{"compound": "SrO₂", "space_group": "C2/c", "system": "gap: G0W0", "method": "G0W0 from r2SCAN", "calculated G0W0 direct quasiparticle gap [eV]": 6.45}
{"compound": "NaMgScTeSe2", "space_group": "R-3m", "method": "G0W0 from r2SCAN", "calculated G0W0 direct quasiparticle gap [eV]": 2.30}
{"compound": "Nd2MgTiO6", "space_group": "P21/c", "method": "G0W0 from r2SCAN", "remark": "4f levels left out", "calculated G0W0 direct quasiparticle gap [eV]": 5.68}
{"compound": "SiO(SO3)", "space_group": "Pna21", "system": "gap: G0W0", "method": "G0W0 from r2SCAN", "calculated G0W0 direct quasiparticle gap [eV]": 8.92}
{"compound": "NaSi₂N₃", "space_group": "Cmc2₁", "system": "gap: G0W0", "method": "G0W0 from r2SCAN", "calculated G0W0 direct quasiparticle gap [eV]": 6.69}
{"compound": "Ti₂GeO₆", "space_group": "I4₁/amd", "system": "gap: G0W0", "method": "G0W0 from r2SCAN", "calculated G0W0 direct quasiparticle gap [eV]": 4.41}
{"compound": "Ag(C₃H₄N₂)₂(BF₄)", "space_group": "P1̄", "method": "G0W0 from r2SCAN", "calculated G0W0 direct quasiparticle gap [eV]": 6.56}
{"compound": "Na₃Mg₃Sc₃TeSe₈", "space_group": "Cm", "system": "gap: G0W0", "method": "G0W0 from r2SCAN", "remark": "may be a smaller cell's indirect gap", "calculated G0W0 direct quasiparticle gap [eV]": 3.50}
{"compound": "KTlMoO₄", "space_group": "C2/m", "system": "gap: G0W0", "method": "G0W0 from r2SCAN", "calculated G0W0 direct quasiparticle gap [eV]": 5.96}
{"compound": "In₃Sn(PF₆)₃Cl₂", "space_group": "P1", "system": "gap: G0W0", "method": "G0W0 from r2SCAN", "calculated G0W0 direct quasiparticle gap [eV]": 6.46}
{"compound": "(C₂H₆)(CH₄)(HCl)₂(PBrF₂)", "space_group": "P1", "method": "G0W0 from r2SCAN", "calculated G0W0 direct quasiparticle gap [eV]": 8.76}
{"compound": "In₂Sb(PF₆)₂Cl₃", "space_group": "P1", "system": "gap: G0W0", "method": "G0W0 from r2SCAN", "calculated G0W0 direct quasiparticle gap [eV]": 6.87}